Relaxed structures from a DFT study of these cases:
- an N vacancy with added 2 H near the interface of pseudomorphic Al0.25Ga0.75N on GaN(0001)
- an N vacancy near the interface of pseudomorphic Al0.25Ga0.75N on GaN(0001)

They can include metastable forms and reference structures, such as a clean host or a free molecule. Learned potentials proposed many of the starting structures, and made any amorphous part.

A periodic cell (Al20Ga140H2N159, charge +2, net moment 1 μB), relaxed in r2SCAN:
321
Lattice="12.7344 0 0 0 11.0283 0 0 0 25.7721" pbc="T T T"
N 3.167 1.826 0.671
N 6.349 1.832 0.719
N 9.531 1.827 0.668
N 12.715 1.823 0.709
N 1.57 4.583 0.718
N 4.758 4.587 0.721
N 7.935 4.585 0.718
N 11.12 4.584 0.709
N 3.168 7.344 0.722
N 6.347 7.342 0.678
N 9.53 7.345 0.714
N 12.716 7.343 0.668
N 1.579 10.094 0.716
N 4.756 10.097 0.722
N 7.942 10.098 0.718
N 11.123 10.095 0.712
Ga 1.577 0.908 1.322
Ga 4.754 0.91 1.329
Ga 7.945 0.912 1.33
Ga 11.116 0.908 1.324
Ga 3.166 3.658 1.324
Ga 6.346 3.667 1.345
Ga 9.528 3.658 1.324
Ga 12.706 3.66 1.325
Ga 1.567 6.428 1.323
Ga 4.761 6.426 1.337
Ga 7.935 6.427 1.331
Ga 11.126 6.426 1.321
Ga 3.166 9.179 1.348
Ga 6.35 9.175 1.335
Ga 9.532 9.18 1.341
Ga 12.716 9.175 1.326
N 1.569 0.898 3.285
N 4.753 0.904 3.295
N 7.934 0.907 3.295
N 11.11 0.898 3.286
N 12.691 3.649 3.28
N 3.158 3.655 3.292
N 6.335 3.665 3.311
N 9.516 3.658 3.287
N 1.562 6.423 3.292
N 4.75 6.42 3.313
N 7.93 6.423 3.297
N 11.115 6.422 3.282
N 3.163 9.172 3.315
N 6.345 9.175 3.302
N 9.527 9.176 3.3
N 12.712 9.175 3.29
Ga 3.156 1.812 3.904
Ga 6.345 1.824 3.918
Ga 9.526 1.822 3.915
Ga 12.705 1.809 3.9
Ga 1.546 4.57 3.865
Ga 4.742 4.579 3.92
Ga 7.933 4.584 3.914
Ga 11.105 4.583 3.898
Ga 3.153 7.334 3.923
Ga 6.346 7.342 3.926
Ga 9.526 7.339 3.915
Ga 12.699 7.341 3.904
Ga 1.565 10.092 3.919
Ga 4.757 10.098 3.921
Ga 7.939 10.098 3.919
Ga 11.12 10.091 3.916
N 1.516 4.553 5.818
N 3.15 1.807 5.873
N 6.341 1.831 5.89
N 9.525 1.819 5.878
N 12.703 1.792 5.861
N 4.715 4.574 5.919
N 7.92 4.585 5.881
N 11.091 4.586 5.858
N 3.135 7.32 5.923
N 6.337 7.341 5.902
N 9.523 7.338 5.882
N 12.694 7.336 5.873
N 1.57 10.084 5.891
N 4.753 10.101 5.894
N 7.939 10.099 5.887
N 11.124 10.078 5.881
Ga 3.088 3.64 6.418
Ga 1.517 6.37 6.425
Ga 1.559 0.894 6.507
Ga 4.75 0.919 6.506
Ga 7.936 0.908 6.511
Ga 11.11 0.885 6.5
Ga 12.662 3.63 6.455
Ga 6.334 3.667 6.494
Ga 9.514 3.655 6.491
Ga 4.748 6.421 6.493
Ga 7.941 6.42 6.504
Ga 11.109 6.415 6.503
Ga 3.162 9.177 6.498
Ga 6.35 9.19 6.508
Ga 9.53 9.173 6.51
Ga 12.714 9.167 6.513
N 2.89 3.631 8.414
N 12.544 3.552 8.389
N 1.413 6.199 8.421
N 1.583 0.914 8.476
N 7.939 0.919 8.474
N 11.099 0.851 8.46
N 4.761 0.982 8.478
N 9.515 3.643 8.452
N 6.396 3.677 8.472
N 7.971 6.424 8.476
N 11.148 6.418 8.471
N 4.798 6.456 8.496
N 0.016 9.156 8.484
N 6.361 9.223 8.48
N 9.539 9.168 8.475
N 3.205 9.252 8.477
H 3.434 4.471 8.596
H 2.409 6.251 8.618
Ga 3.159 1.831 9.149
Ga 6.375 1.842 9.134
Ga 9.542 1.812 9.108
Ga 12.671 1.756 9.089
Ga 8.016 4.592 9.124
Ga 11.07 4.575 9.088
Ga 9.57 7.345 9.118
Ga 12.719 7.342 9.145
Ga 6.473 7.423 9.129
Ga 1.574 10.117 9.131
Ga 7.976 10.123 9.119
Ga 11.135 10.066 9.117
Ga 4.813 10.204 9.128
Ga 1.256 4.394 9.269
Ga 5.165 4.778 9.306
Ga 3.539 7.627 9.302
N 12.72 1.801 11.045
N 11.119 4.599 11.045
N 9.557 1.829 11.06
N 3.165 1.946 11.085
N 6.377 1.855 11.082
N 4.838 4.642 11.135
N 7.974 4.605 11.076
N 0.089 7.291 11.082
N 9.585 7.347 11.07
N 3.258 7.408 11.132
N 6.403 7.383 11.074
N 1.608 10.129 11.08
N 7.976 10.117 11.072
N 11.171 10.075 11.071
N 4.787 10.166 11.08
Ga 12.723 3.661 11.6
Ga 1.592 0.949 11.724
Ga 7.972 0.92 11.728
Ga 11.136 0.892 11.72
Ga 4.771 0.984 11.743
Ga 9.56 3.66 11.727
Ga 7.997 6.444 11.736
Ga 11.176 6.426 11.721
Ga 0.035 9.168 11.731
Ga 6.386 9.229 11.738
Ga 9.567 9.184 11.714
Ga 6.425 3.662 11.773
Ga 3.163 3.814 11.76
Ga 1.703 6.37 11.762
Ga 4.846 6.482 11.808
Ga 3.198 9.271 11.77
N 0.044 3.699 13.561
N 8.001 0.946 13.676
N 11.125 0.943 13.667
N 1.639 0.951 13.669
N 4.757 0.957 13.684
N 9.571 3.646 13.672
N 3.21 3.66 13.698
N 6.392 3.687 13.685
N 1.591 6.471 13.7
N 4.834 6.471 13.72
N 7.947 6.461 13.681
N 11.197 6.46 13.666
N 0.019 9.161 13.675
N 3.201 9.214 13.683
N 6.38 9.17 13.682
N 9.565 9.197 13.652
Al 3.195 1.85 14.297
Ga 6.386 1.843 14.324
Al 9.566 1.843 14.29
Ga 0.014 1.858 14.275
Ga 1.609 4.608 14.311
Ga 4.802 4.608 14.336
Ga 7.989 4.608 14.322
Ga 11.173 4.601 14.276
Al 0.015 7.364 14.292
Ga 3.206 7.377 14.336
Al 6.4 7.374 14.315
Ga 9.575 7.361 14.306
Ga 1.598 10.128 14.318
Ga 4.797 10.131 14.324
Ga 7.979 10.119 14.31
Ga 11.157 10.116 14.302
N 3.193 1.847 16.179
N 9.561 1.844 16.173
N 0.009 1.89 16.226
N 11.193 4.58 16.227
N 0.013 7.36 16.175
N 6.385 7.364 16.192
N 9.566 7.393 16.25
N 11.124 10.098 16.247
N 6.378 1.88 16.262
N 1.568 4.583 16.25
N 4.82 4.587 16.27
N 7.944 4.586 16.26
N 3.197 7.399 16.269
N 1.631 10.103 16.257
N 4.757 10.103 16.263
N 8.002 10.099 16.253
Ga 1.603 0.936 16.863
Ga 4.777 0.933 16.876
Ga 7.979 0.928 16.87
Ga 11.148 0.931 16.856
Al 0.009 3.682 16.858
Ga 3.192 3.676 16.872
Al 6.382 3.683 16.871
Ga 9.569 3.674 16.861
Ga 1.594 6.444 16.87
Ga 4.797 6.448 16.881
Ga 7.97 6.445 16.875
Ga 11.163 6.439 16.859
Ga 0.008 9.189 16.868
Al 3.193 9.204 16.87
Ga 6.381 9.194 16.877
Al 9.563 9.196 16.86
N 0.003 3.679 18.741
N 9.555 9.193 18.744
N 1.626 0.944 18.811
N 4.745 0.943 18.821
N 7.997 0.941 18.817
N 11.116 0.942 18.806
N 3.187 3.642 18.817
N 9.558 3.641 18.809
N 6.373 3.68 18.752
N 1.563 6.455 18.816
N 4.813 6.457 18.824
N 7.932 6.456 18.82
N 11.181 6.452 18.808
N 0.004 9.155 18.814
N 3.187 9.196 18.752
N 6.372 9.157 18.822
Ga 0.002 1.848 19.423
Al 3.185 1.842 19.425
Ga 6.372 1.848 19.428
Al 9.556 1.841 19.419
Ga 1.588 4.594 19.426
Ga 4.785 4.595 19.429
Ga 7.96 4.594 19.426
Ga 11.153 4.594 19.424
Al 0.003 7.354 19.421
Ga 3.186 7.363 19.428
Al 6.372 7.356 19.428
Ga 9.557 7.362 19.424
Ga 1.599 10.111 19.424
Ga 4.773 10.11 19.43
Ga 7.971 10.109 19.427
Ga 11.14 10.11 19.421
N 3.18 1.837 21.309
N 9.548 1.837 21.304
N 6.364 7.352 21.312
N 12.731 7.351 21.306
N 6.364 1.875 21.38
N 12.731 1.875 21.375
N 1.555 4.575 21.378
N 4.804 4.575 21.381
N 7.923 4.575 21.378
N 11.172 4.575 21.376
N 3.18 7.389 21.38
N 9.548 7.389 21.376
N 1.621 10.09 21.377
N 4.739 10.089 21.382
N 7.989 10.089 21.379
N 11.106 10.089 21.374
Ga 1.594 0.921 21.98
Ga 4.765 0.921 21.983
Ga 7.962 0.921 21.98
Ga 11.131 0.921 21.978
Ga 3.179 3.667 21.982
Al 6.363 3.675 21.983
Ga 9.546 3.666 21.979
Al 12.73 3.674 21.98
Ga 1.581 6.435 21.981
Ga 4.778 6.436 21.983
Ga 7.949 6.435 21.982
Ga 11.145 6.436 21.979
Al 3.179 9.189 21.983
Ga 6.364 9.181 21.984
Al 9.547 9.188 21.98
Ga 12.73 9.181 21.978
N 1.616 0.932 23.936
N 4.73 0.933 23.939
N 7.982 0.933 23.936
N 11.095 0.932 23.933
N 3.173 3.63 23.939
N 9.537 3.63 23.934
N 6.355 3.671 23.875
N 12.723 3.67 23.872
N 1.547 6.448 23.938
N 4.799 6.448 23.94
N 7.912 6.448 23.938
N 11.165 6.448 23.934
N 6.356 9.144 23.94
N 12.724 9.144 23.934
N 3.174 9.184 23.875
N 9.539 9.185 23.872
Al 3.172 1.831 24.541
Ga 6.356 1.837 24.533
Al 9.538 1.831 24.539
Ga 12.722 1.833 24.526
Ga 1.576 4.587 24.531
Ga 4.768 4.588 24.534
Ga 7.942 4.587 24.533
Ga 11.132 4.587 24.526
Al 6.355 7.346 24.546
Al 12.722 7.346 24.539
Ga 3.173 7.351 24.534
Ga 9.538 7.351 24.53
Ga 1.585 10.099 24.531
Ga 4.761 10.1 24.535
Ga 7.951 10.101 24.533
Ga 11.127 10.1 24.529

A periodic cell (Al20Ga140H2N159, charge +1), relaxed in r2SCAN:
321
Lattice="12.7344 0 0 0 11.0283 0 0 0 25.7721" pbc="T T T"
N 3.182 1.83 0.669
N 6.363 1.833 0.713
N 9.545 1.829 0.666
N 12.73 1.83 0.715
N 1.586 4.586 0.715
N 4.772 4.587 0.714
N 7.951 4.587 0.712
N 11.138 4.587 0.714
N 3.181 7.345 0.714
N 6.363 7.345 0.669
N 9.545 7.346 0.713
N 12.732 7.343 0.667
N 1.591 10.098 0.713
N 4.771 10.1 0.714
N 7.956 10.1 0.712
N 11.136 10.097 0.711
Ga 1.595 0.911 1.327
Ga 4.768 0.912 1.332
Ga 7.958 0.912 1.331
Ga 11.13 0.91 1.326
Ga 3.18 3.662 1.332
Ga 6.362 3.668 1.344
Ga 9.542 3.661 1.328
Ga 12.729 3.667 1.341
Ga 1.584 6.428 1.332
Ga 4.777 6.428 1.335
Ga 7.949 6.428 1.333
Ga 11.143 6.43 1.329
Ga 3.182 9.179 1.343
Ga 6.364 9.175 1.334
Ga 9.545 9.181 1.344
Ga 12.73 9.174 1.329
N 1.592 0.898 3.284
N 4.771 0.902 3.289
N 7.952 0.903 3.287
N 11.128 0.896 3.282
N 3.178 3.658 3.291
N 6.358 3.661 3.296
N 9.537 3.657 3.283
N 12.724 3.659 3.297
N 1.587 6.417 3.291
N 4.773 6.419 3.294
N 7.951 6.419 3.29
N 11.139 6.424 3.286
N 3.182 9.169 3.296
N 6.364 9.171 3.291
N 9.543 9.173 3.296
N 12.729 9.167 3.285
Ga 3.181 1.819 3.914
Ga 6.363 1.823 3.919
Ga 9.541 1.82 3.914
Ga 12.725 1.808 3.894
Ga 1.586 4.578 3.913
Ga 4.769 4.581 3.921
Ga 7.948 4.581 3.919
Ga 11.124 4.584 3.901
Ga 3.18 7.332 3.924
Ga 6.363 7.336 3.929
Ga 9.543 7.336 3.92
Ga 12.732 7.334 3.922
Ga 1.587 10.083 3.911
Ga 4.774 10.09 3.917
Ga 7.954 10.094 3.922
Ga 11.138 10.085 3.915
N 12.72 1.788 5.848
N 3.182 1.81 5.873
N 6.365 1.823 5.877
N 9.54 1.814 5.87
N 1.577 4.564 5.879
N 4.764 4.577 5.883
N 7.94 4.576 5.877
N 11.111 4.583 5.857
N 0.003 7.323 5.883
N 3.179 7.324 5.887
N 6.364 7.33 5.887
N 9.543 7.331 5.878
N 1.587 10.069 5.867
N 4.774 10.081 5.874
N 7.956 10.09 5.881
N 11.139 10.069 5.874
Ga 12.694 3.632 6.428
Ga 1.586 0.877 6.464
Ga 4.782 0.889 6.492
Ga 7.95 0.898 6.511
Ga 11.121 0.878 6.481
Ga 3.178 3.649 6.489
Ga 6.353 3.658 6.518
Ga 9.525 3.651 6.49
Ga 1.591 6.403 6.511
Ga 4.773 6.413 6.52
Ga 7.956 6.41 6.515
Ga 11.137 6.419 6.497
Ga 3.183 9.166 6.507
Ga 6.367 9.169 6.511
Ga 9.543 9.165 6.514
Ga 12.732 9.158 6.516
N 1.589 0.862 8.419
N 4.789 0.886 8.446
N 11.103 0.852 8.439
N 12.633 3.587 8.373
N 7.949 0.9 8.47
N 3.174 3.634 8.467
N 9.504 3.645 8.45
N 6.34 3.663 8.485
N 1.607 6.374 8.493
N 4.779 6.416 8.48
N 7.966 6.409 8.475
N 11.15 6.425 8.459
N 0.005 9.142 8.481
N 3.188 9.168 8.467
N 6.375 9.17 8.469
N 9.545 9.16 8.476
Ga 12.708 1.719 8.995
Ga 3.182 1.775 9.015
Ga 1.544 4.507 8.999
Ga 11.067 4.592 9.021
Ga 6.363 1.822 9.104
Ga 9.541 1.812 9.094
Ga 4.752 4.584 9.12
Ga 7.935 4.577 9.117
Ga 0.022 7.304 9.127
Ga 3.196 7.339 9.118
Ga 6.381 7.337 9.099
Ga 9.554 7.33 9.114
Ga 1.594 10.068 9.104
Ga 4.789 10.085 9.1
Ga 7.962 10.094 9.108
Ga 11.14 10.059 9.11
Ga 0.209 3.716 10.865
N 3.201 1.647 10.972
N 0.002 1.797 10.989
N 11.189 4.575 11.017
N 6.381 1.85 11.065
N 9.568 1.835 11.05
N 4.766 4.637 11.082
N 7.979 4.586 11.077
N 0.083 7.295 11.093
N 9.604 7.332 11.075
N 6.435 7.37 11.056
N 3.256 7.451 11.064
N 1.596 10.105 11.066
N 4.828 10.113 11.059
N 7.989 10.117 11.067
N 11.172 10.093 11.069
H 3.31 2.617 11.244
Ga 1.556 0.9 11.705
Ga 4.844 0.886 11.718
Ga 7.98 0.929 11.706
Ga 11.15 0.921 11.697
Ga 6.358 3.686 11.709
Ga 9.593 3.665 11.701
Ga 8.002 6.426 11.714
Ga 11.2 6.404 11.717
Ga 4.845 6.525 11.706
Ga 0.022 9.167 11.719
Ga 6.41 9.198 11.712
Ga 9.575 9.182 11.7
Ga 3.218 9.252 11.706
Ga 1.712 6.51 11.832
Ga 3.016 4.499 11.944
H 12.651 3.755 12.85
N 9.56 9.21 13.647
N 1.623 0.97 13.655
N 4.75 0.971 13.662
N 8.001 0.961 13.666
N 11.125 0.964 13.66
N 3.172 3.703 13.714
N 6.371 3.7 13.652
N 9.568 3.663 13.666
N 4.818 6.486 13.676
N 7.941 6.469 13.672
N 11.187 6.468 13.682
N 0.005 9.184 13.678
N 3.2 9.235 13.654
N 6.379 9.18 13.672
N 1.562 6.545 13.799
N 0.005 3.721 13.86
Ga 0.005 1.821 14.332
Al 3.187 1.878 14.264
Ga 6.379 1.862 14.296
Al 9.561 1.861 14.28
Ga 4.81 4.631 14.327
Ga 7.966 4.614 14.292
Ga 3.215 7.415 14.34
Al 6.386 7.38 14.287
Ga 9.557 7.377 14.296
Al 12.72 7.403 14.331
Ga 1.602 10.133 14.3
Ga 4.791 10.142 14.302
Ga 7.972 10.133 14.293
Ga 11.145 10.134 14.293
Ga 1.614 4.687 14.408
Ga 11.092 4.651 14.365
N 3.185 1.868 16.162
N 6.373 1.897 16.246
N 9.557 1.861 16.171
N 7.932 4.597 16.246
N 6.375 7.375 16.176
N 9.554 7.41 16.25
N 12.722 7.385 16.214
N 7.996 10.114 16.245
N 11.114 10.118 16.247
N 0.004 1.894 16.27
N 1.561 4.612 16.32
N 4.813 4.604 16.266
N 11.165 4.606 16.294
N 3.199 7.422 16.282
N 1.628 10.118 16.252
N 4.753 10.119 16.25
Ga 1.609 0.947 16.87
Ga 7.97 0.943 16.857
Ga 11.134 0.942 16.871
Ga 4.772 0.95 16.857
Ga 3.193 3.688 16.88
Al 6.375 3.696 16.86
Ga 9.543 3.684 16.878
Al 12.729 3.697 16.888
Ga 1.587 6.484 16.891
Ga 4.794 6.465 16.878
Ga 7.958 6.457 16.861
Ga 11.142 6.468 16.893
Ga 0 9.219 16.875
Al 3.192 9.224 16.868
Ga 6.374 9.207 16.86
Al 9.554 9.212 16.854
N 6.37 3.692 18.745
N 9.553 9.206 18.742
N 1.629 0.957 18.818
N 4.744 0.957 18.809
N 7.993 0.954 18.809
N 11.109 0.954 18.819
N 3.188 3.653 18.825
N 9.548 3.651 18.824
N 12.732 3.691 18.766
N 1.561 6.476 18.835
N 4.812 6.469 18.824
N 7.928 6.467 18.813
N 11.174 6.471 18.835
N 0.002 9.175 18.823
N 3.186 9.213 18.752
N 6.369 9.168 18.811
Ga 0.001 1.857 19.431
Al 3.187 1.853 19.427
Ga 6.369 1.86 19.421
Al 9.549 1.851 19.426
Ga 1.588 4.61 19.43
Ga 4.786 4.607 19.428
Ga 7.952 4.608 19.428
Ga 11.144 4.607 19.435
Al 0 7.373 19.433
Ga 3.189 7.38 19.431
Al 6.371 7.369 19.423
Ga 9.547 7.377 19.429
Ga 1.6 10.125 19.43
Ga 4.774 10.125 19.423
Ga 7.967 10.121 19.42
Ga 11.135 10.122 19.428
N 3.184 1.846 21.31
N 9.55 1.846 21.309
N -0.001 7.363 21.315
N 6.368 7.362 21.307
N 0 1.883 21.381
N 6.367 1.884 21.374
N 1.559 4.585 21.381
N 4.809 4.585 21.379
N 7.924 4.585 21.379
N 11.173 4.584 21.384
N 3.185 7.4 21.381
N 9.548 7.4 21.38
N 1.625 10.1 21.381
N 4.744 10.1 21.375
N 7.992 10.099 21.373
N 11.108 10.099 21.379
Ga 1.599 0.931 21.985
Ga 4.77 0.93 21.982
Ga 7.964 0.93 21.98
Ga 11.134 0.93 21.983
Al -0.001 3.683 21.984
Ga 3.184 3.677 21.983
Al 6.366 3.683 21.982
Ga 9.548 3.676 21.984
Ga 1.586 6.446 21.983
Ga 4.783 6.446 21.982
Ga 7.951 6.445 21.983
Ga 11.147 6.446 21.984
Ga -0.001 9.192 21.984
Al 3.185 9.199 21.983
Ga 6.367 9.191 21.98
Al 9.548 9.198 21.983
N 1.625 0.94 23.937
N 4.739 0.939 23.934
N 7.99 0.939 23.933
N 11.105 0.939 23.936
N 3.182 3.636 23.936
N 9.547 3.636 23.936
N 6.364 3.676 23.871
N 12.732 3.676 23.874
N 1.556 6.453 23.936
N 4.809 6.454 23.935
N 7.921 6.454 23.935
N 11.174 6.454 23.936
N 6.365 9.15 23.933
N 3.183 9.191 23.873
N 9.547 9.191 23.871
N 12.732 9.15 23.936
Al 3.183 1.838 24.544
Ga 6.365 1.842 24.534
Al 9.547 1.837 24.542
Ga 12.732 1.842 24.535
Ga 1.586 4.593 24.535
Ga 4.777 4.593 24.535
Ga 7.951 4.593 24.534
Ga 11.143 4.593 24.534
Ga 3.182 7.356 24.534
Al 6.365 7.352 24.544
Ga 9.547 7.356 24.534
Al 12.732 7.351 24.542
Ga 1.594 10.106 24.534
Ga 4.771 10.107 24.535
Ga 7.96 10.107 24.534
Ga 11.136 10.105 24.533

A periodic cell (Al20Ga140H2N159, charge +1), relaxed in r2SCAN:
321
Lattice="12.7344 0 0 0 11.0283 0 0 0 25.7721" pbc="T T T"
N 3.176 1.84 0.672
N 6.357 1.841 0.717
N 9.541 1.838 0.667
N 12.727 1.841 0.714
N 1.583 4.595 0.716
N 4.767 4.595 0.717
N 7.946 4.594 0.714
N 11.135 4.595 0.714
N 3.175 7.353 0.717
N 6.356 7.352 0.671
N 9.54 7.355 0.712
N 12.726 7.352 0.669
N 1.585 10.109 0.716
N 4.765 10.11 0.718
N 7.95 10.109 0.713
N 11.132 10.108 0.711
Ga 1.589 0.924 1.336
Ga 4.759 0.923 1.34
Ga 7.954 0.922 1.333
Ga 11.127 0.923 1.329
Ga 3.174 3.671 1.339
Ga 6.355 3.677 1.35
Ga 9.539 3.671 1.331
Ga 12.725 3.678 1.344
Ga 1.577 6.437 1.336
Ga 4.77 6.435 1.34
Ga 7.942 6.437 1.333
Ga 11.137 6.438 1.331
Ga 3.175 9.189 1.346
Ga 6.357 9.184 1.336
Ga 9.54 9.192 1.342
Ga 12.724 9.185 1.332
N 1.581 0.926 3.296
N 4.753 0.925 3.301
N 7.942 0.923 3.29
N 11.122 0.925 3.285
N 3.165 3.678 3.299
N 6.345 3.681 3.305
N 9.529 3.677 3.287
N 12.718 3.682 3.298
N 1.573 6.437 3.296
N 4.758 6.433 3.301
N 7.936 6.438 3.29
N 11.125 6.44 3.288
N 3.168 9.189 3.299
N 6.349 9.19 3.293
N 9.531 9.196 3.294
N 12.716 9.193 3.289
Ga 3.167 1.848 3.94
Ga 6.352 1.841 3.923
Ga 9.531 1.842 3.921
Ga 12.714 1.841 3.913
Ga 1.575 4.599 3.925
Ga 4.753 4.596 3.938
Ga 7.939 4.6 3.921
Ga 11.119 4.599 3.911
Ga 3.166 7.353 3.928
Ga 6.348 7.355 3.93
Ga 9.528 7.358 3.915
Ga 12.714 7.357 3.921
Ga 1.577 10.112 3.913
Ga 4.758 10.111 3.923
Ga 7.939 10.114 3.922
Ga 11.122 10.116 3.913
N 6.348 1.843 5.88
N 9.525 1.845 5.877
N 12.708 1.844 5.87
N 3.161 1.857 5.911
N 1.564 4.603 5.891
N 4.74 4.595 5.907
N 7.929 4.602 5.879
N 11.11 4.601 5.867
N 3.158 7.354 5.891
N 6.338 7.357 5.888
N 9.517 7.363 5.871
N 12.705 7.362 5.881
N 1.574 10.113 5.87
N 4.751 10.112 5.882
N 7.933 10.116 5.881
N 11.112 10.123 5.87
Ga 1.558 0.919 6.491
Ga 4.764 0.92 6.502
Ga 7.937 0.924 6.512
Ga 11.115 0.93 6.504
Ga 6.344 3.678 6.517
Ga 9.52 3.682 6.503
Ga 12.699 3.682 6.491
Ga 1.561 6.441 6.506
Ga 4.751 6.437 6.524
Ga 7.932 6.438 6.51
Ga 11.102 6.438 6.486
Ga 3.16 9.194 6.513
Ga 6.344 9.197 6.513
Ga 9.525 9.199 6.507
Ga 12.705 9.211 6.485
Ga 3.142 3.698 6.551
N 1.551 0.913 8.447
N 12.672 3.679 8.449
N 11.089 6.441 8.438
N 12.695 9.229 8.436
N 4.766 0.917 8.463
N 7.938 0.927 8.471
N 11.116 0.94 8.463
N 6.341 3.675 8.477
N 9.513 3.684 8.457
N 4.747 6.43 8.485
N 7.928 6.439 8.468
N 1.538 6.456 8.479
N 3.155 9.19 8.48
N 6.341 9.2 8.473
N 9.524 9.204 8.469
N 3.109 3.705 8.569
Ga 3.156 1.808 9.009
Ga 12.659 7.394 9.012
Ga 6.353 1.841 9.111
Ga 12.709 1.846 9.089
Ga 9.526 1.854 9.098
Ga 4.763 4.594 9.129
Ga 7.936 4.605 9.107
Ga 11.088 4.613 9.084
Ga 3.151 7.347 9.105
Ga 6.346 7.362 9.096
Ga 9.512 7.367 9.097
Ga 1.557 10.108 9.093
Ga 4.751 10.107 9.111
Ga 7.934 10.121 9.104
Ga 11.108 10.139 9.094
Ga 1.461 4.636 9.155
N 3.148 1.687 10.984
N 11.109 4.628 11.04
N 12.497 7.521 10.955
N 6.373 1.827 11.075
N 0.024 1.897 11.055
N 9.541 1.866 11.055
H 2.883 2.67 11.093
N 4.991 4.62 11.068
N 8.013 4.617 11.065
N 3.169 7.296 11.059
N 6.394 7.394 11.052
N 9.519 7.383 11.056
N 1.557 10.092 11.058
N 4.74 10.103 11.075
N 7.944 10.129 11.063
N 11.104 10.188 11.055
H 0.649 7.132 11.258
Ga 0.027 3.793 11.605
Ga 1.536 0.875 11.727
Ga 4.806 0.905 11.733
Ga 7.975 0.921 11.713
Ga 11.133 0.984 11.704
Ga 6.487 3.653 11.725
Ga 9.569 3.685 11.713
Ga 7.96 6.448 11.711
Ga 11.07 6.442 11.703
Ga 4.852 6.487 11.704
Ga 3.14 9.15 11.701
Ga 6.364 9.214 11.71
Ga 9.535 9.218 11.693
Ga 12.666 9.288 11.715
Ga 1.996 5.852 11.78
Ga 3.487 4.153 12.101
N 0.07 3.687 13.585
N 11.185 6.449 13.647
N 3.189 9.163 13.644
N 9.566 9.194 13.639
N 1.653 0.925 13.67
N 4.775 0.911 13.677
N 8.016 0.934 13.672
N 11.139 0.946 13.661
N 9.597 3.638 13.669
N 6.431 3.662 13.672
N 1.573 6.396 13.652
N 4.839 6.432 13.679
N 7.949 6.447 13.672
N 6.384 9.147 13.668
N 0.007 9.151 13.655
N 3.313 3.585 13.886
Al 0.019 7.335 14.242
Ga 0.029 1.846 14.272
Al 3.229 1.777 14.334
Ga 6.399 1.823 14.313
Al 9.577 1.838 14.282
Ga 8.017 4.595 14.308
Ga 11.193 4.593 14.271
Ga 3.199 7.327 14.289
Al 6.397 7.352 14.289
Ga 9.569 7.357 14.29
Ga 1.603 10.089 14.297
Ga 4.789 10.079 14.295
Ga 7.976 10.107 14.294
Ga 11.152 10.114 14.291
Ga 1.631 4.558 14.36
Ga 4.907 4.601 14.419
N 0.027 7.338 16.142
N 3.205 1.8 16.213
N 9.573 1.832 16.17
N 0.024 1.871 16.23
N 11.211 4.568 16.227
N 6.39 7.345 16.177
N 3.202 7.371 16.242
N 9.575 7.382 16.241
N 1.637 10.077 16.243
N 4.762 10.073 16.246
N 8.008 10.084 16.245
N 11.13 10.086 16.239
N 6.387 1.863 16.262
N 1.589 4.558 16.285
N 4.858 4.578 16.327
N 7.962 4.57 16.257
Ga 11.175 6.428 16.843
Ga 0.014 9.166 16.847
Al 9.57 9.184 16.849
Ga 1.608 0.904 16.869
Ga 4.797 0.898 16.88
Ga 7.991 0.913 16.862
Ga 11.159 0.917 16.851
Ga 3.218 3.642 16.876
Al 0.02 3.662 16.865
Al 6.415 3.66 16.89
Ga 9.586 3.662 16.855
Ga 1.603 6.429 16.863
Ga 4.806 6.446 16.887
Ga 7.978 6.431 16.863
Al 3.198 9.177 16.852
Ga 6.388 9.175 16.861
N 0.015 3.665 18.747
N 3.196 9.181 18.739
N 9.565 9.183 18.736
N 1.634 0.927 18.817
N 4.762 0.925 18.825
N 8.011 0.929 18.812
N 11.127 0.931 18.803
N 3.203 3.626 18.823
N 9.573 3.632 18.807
N 6.394 3.663 18.767
N 1.573 6.445 18.811
N 7.942 6.446 18.813
N 11.192 6.444 18.798
N 4.823 6.451 18.829
N 0.012 9.14 18.8
N 6.383 9.145 18.812
Ga 0.012 1.835 19.426
Al 3.198 1.825 19.424
Ga 6.386 1.831 19.433
Al 9.569 1.831 19.416
Ga 1.602 4.582 19.422
Ga 4.801 4.584 19.427
Ga 7.978 4.586 19.428
Ga 11.165 4.586 19.421
Al 0.012 7.344 19.416
Al 6.385 7.348 19.426
Ga 3.194 7.353 19.428
Ga 9.569 7.352 19.416
Ga 1.608 10.094 19.419
Ga 4.782 10.092 19.426
Ga 7.981 10.098 19.42
Ga 11.151 10.098 19.414
N 3.191 1.83 21.308
N 9.56 1.833 21.302
N 0.007 7.346 21.301
N 6.377 7.347 21.309
N 0.007 1.87 21.376
N 6.376 1.868 21.382
N 1.567 4.571 21.374
N 4.817 4.571 21.379
N 7.937 4.572 21.378
N 11.184 4.572 21.373
N 3.189 7.385 21.378
N 9.56 7.385 21.37
N 1.631 10.083 21.373
N 4.749 10.082 21.378
N 7.999 10.085 21.373
N 11.117 10.085 21.368
Ga 1.605 0.916 21.981
Ga 4.775 0.915 21.983
Ga 7.975 0.917 21.981
Ga 11.143 0.917 21.979
Al 0.007 3.671 21.98
Ga 3.191 3.662 21.981
Al 6.375 3.671 21.983
Ga 9.56 3.663 21.981
Ga 1.59 6.431 21.98
Ga 4.789 6.432 21.982
Ga 7.962 6.433 21.981
Ga 11.156 6.433 21.979
Ga 0.005 9.177 21.978
Al 3.188 9.184 21.984
Ga 6.374 9.178 21.982
Al 9.558 9.185 21.977
N 1.626 0.936 23.934
N 4.739 0.936 23.936
N 7.993 0.936 23.934
N 11.107 0.936 23.932
N 3.183 3.633 23.935
N 9.551 3.634 23.934
N 0 3.674 23.87
N 6.366 3.673 23.873
N 1.556 6.45 23.934
N 4.809 6.45 23.935
N 7.923 6.451 23.934
N 11.177 6.451 23.932
N -0.001 9.147 23.932
N 6.366 9.148 23.935
N 3.182 9.187 23.874
N 9.55 9.188 23.867
Ga -0.001 1.84 24.534
Al 3.182 1.836 24.545
Ga 6.365 1.84 24.536
Al 9.549 1.836 24.542
Ga 1.587 4.59 24.535
Ga 4.778 4.59 24.536
Ga 7.954 4.591 24.535
Ga 11.145 4.591 24.534
Al 6.365 7.35 24.545
Al 12.733 7.35 24.543
Ga 3.182 7.353 24.536
Ga 9.549 7.355 24.533
Ga 1.594 10.105 24.536
Ga 4.77 10.105 24.537
Ga 7.961 10.104 24.534
Ga 11.137 10.104 24.532
